Computed values

## ordered Mg0.125Zn0.875 (Fm-3m, no. 225)
r²SCAN results
K_0: 76 GPa

## GePN3 (P21, no. 4)
r²SCAN results
K_0: 121 GPa